When an arsenic-on-gallium substitution in GaSb is calculated with DD-RSH-CAM (remark: an unsure finite-size correction; unreliable, as a larger cell changes the relaxation energy greatly), the average phonon energy ⟨ħω⟩ for electron trapping at a defect of charge +1 is 18 meV.
We ran HSE on a fluorine-on-germanium substitution in ordered Ge0.25Si0.75 (P-4m2, tetragonal) (alloy with an ordered atomic arrangement) (remark: unreliable, as a larger cell changes the relaxation energy greatly; this method missed its lab check on levels) and found that its average phonon energy ⟨ħω⟩ for electron trapping at a defect of charge +1 is 37 meV.
We ran DD-RSH-CAM on a lanthanum-on-boron substitution in zinc blende BP (F-43m, cubic) (remark: not converged with the cell's size; unreliable, as a larger cell changes the relaxation energy greatly) and found that its average phonon energy ⟨ħω⟩ for electron trapping at a defect of charge +1 is 52 meV.
When C on Te's site in trigonal Te (P3121) is calculated with r2SCAN+rVV10 with HSE06 band edges (remark: an unsure finite-size correction; a charge may not be stable; unreliable, as a larger cell changes the relaxation energy greatly; this method missed its lab check on levels), the mean phonon energy of the q → q + 1 hole-capture transition with q = -2 is 16 meV.
When a rhenium substitutional in Si is calculated with r2SCAN with HSE06 band edges (remark: unreliable, as a larger cell changes the relaxation energy greatly), the average phonon energy ⟨ħω⟩ for electron trapping at a defect of charge 0 is 42 meV.
When the carbon interstitial in AlSb is calculated with r2SCAN+rVV10 with HSE06 band edges (remark: a lower state may be missing; a charge may not be stable; unreliable, as a larger cell changes the relaxation energy greatly), the mean phonon energy of the q → q + 1 hole-capture transition with q = -1 is 23 meV.
We ran HSE on a palladium-on-silicon substitution in zinc blende Ge0.5Si0.5 (remark: unreliable, as a larger cell changes the relaxation energy greatly) and found that its mean phonon energy of the q → q + 1 hole-capture transition with q = -1 is 28 meV.
We ran HSE on an iridium-on-gallium substitution in GaAs (remark: unreliable, as a larger cell changes the relaxation energy greatly) and found that its average phonon energy ⟨ħω⟩ for electron trapping at a defect of charge +1 is 19 meV.
We ran DD-RSH-CAM on an arsenic-on-selenium substitution in wurtzite CdSe (P63mc, hexagonal) (remark: unreliable, as a larger cell changes the relaxation energy greatly; this method missed its lab check on levels) and found that its average phonon energy ⟨ħω⟩ for electron trapping at a defect of charge 0 is 19 meV.
We ran r2SCAN with HSE06 band edges on a silver substitutional in Ge (remark: an unsure finite-size correction; unreliable, as a larger cell changes the relaxation energy greatly; this method missed its lab check on levels) and found that its average phonon energy ⟨ħω⟩ for electron trapping at a defect of charge 0 is 24 meV.
When B on As's site in As2Se3 (C2/m) (on the 4i site with 6 Se neighbours at a mean 2.69 Å) is calculated with r2SCAN+rVV10 with HSE06 band edges (remark: unreliable, as a larger cell changes the relaxation energy greatly; this method missed its lab check on levels), the average phonon energy ⟨ħω⟩ for electron trapping at a defect of charge -1 is 12 meV.